{"compound": "TaNbCN", "space_group": "P-6m2, #187", "system": "+2% biaxial strain parallel to (0001), zero out-of-plane strain", "method": "GGA-PBE", "density of states within about 0.2 eV of the Fermi level [states/eV per atom]": 0.514}
{"compound": "Cu2CrNiO4", "space_group": "P2/c", "method": "PBE+U", "formation energy [eV/atom]": -1.40}
{"compound": "GePb3C3Sn", "space_group": "Pmm2, #25", "system": "-0.75% uniaxial strain parallel to [100]", "method": "LAK", "density of states within about 0.2 eV of the Fermi level [states/eV per atom]": 0.153}
{"compound": "Cu2FeSnSe4", "space_group": "Fmm2", "system": "-2.4% biaxial strain in the (100) plane", "method": "GGA-PBE", "longest distance from Se to its first shell of neighbours [Å]": 2.668, "strain normal to the (100) plane [%]": 2.132}
{"compound": "Hf4Nb3", "space_group": "Imm2", "method": "GGA-PBE", "density of states within about 0.2 eV of the Fermi level [states/eV per atom]": 1.420}
{"compound": "SVO4F", "space_group": "Pnma, #62", "method": "PBE+U", "magnetic moment [μB/atom]": 0.29}
{"compound": "HfF2I2", "space_group": "Cmmm, #65", "system": "P = 1.5 GPa", "method": "vdW-DF-C09", "volume [Å³/atom]": 29.1}
{"compound": "BiSbAs2Cl2", "space_group": "P-6m2, #187", "method": "DFT-LDA", "calculated band gap [eV]": 0.00}
{"compound": "InBr3", "space_group": "R-3c, #167", "method": "HSE06@PBE", "calculated band gap [eV]": 2.01}
{"compound": "Al3SbAs2", "space_group": "P3m1", "method": "r²SCAN+D3(BJ)", "electron effective mass [m_e]": 0.13}
{"compound": "Ni3Ag3Bi2", "space_group": "Pm, #6", "method": "GGA-PBEsol", "density [g/cm³]": 11.23, "mean distance to the nearest neighbour [Å]": 2.613, "lattice constant a [Å]": 5.573, "lattice constant b [Å]": 4.200, "lattice constant c [Å]": 5.813, "β of the conventional cell [°]": 94.12}
{"compound": "W3Ge2Si4", "space_group": "Cm", "method": "r²SCAN", "formation energy [eV/atom]": -0.14}